Computed values

tetragonal HfBi2 in P4/nmm, No. 129 by HSE => calculated band gap 0.00 eV
orthorhombic ordered BaZn2Al0.5Ga0.5Sn in Amm2, No. 38 by LDA (remark: doubtful: it includes the strain energy of another functional's geometry) => energy of mixing from BaZn2AlSn and BaZn2GaSn in the I4mm structure 0.545 meV/atom